V_O + NH complex near the a-Al2O3/a-InGaZnO4 interface, 2.0 Å into the amorphous Al2O3 from interface 1 by HISS (remark: one site in one model; a lower structure may be missing; not checked against measurements) => NH binding energy E_b (vs. free radical, E_F at the a-InGaZnO4 CBM, positive = bound) 5.41 eV
an O vacancy with added NH near the interface of amorphous SiO2 on amorphous InGaZnO4 (model 2), 1.2 Å into the amorphous InGaZnO4 from interface 1 by HISS (remark: one site in one model; not checked against measurements) => energy released on binding a free NH radical (positive if bound), charge +1 throughout 3.82 eV, energy released on binding a free NH radical (positive if bound), charge 0 throughout 5.44 eV, NH binding energy E_b (vs. free radical, E_F at the a-InGaZnO4 CBM, positive = bound) 5.44 eV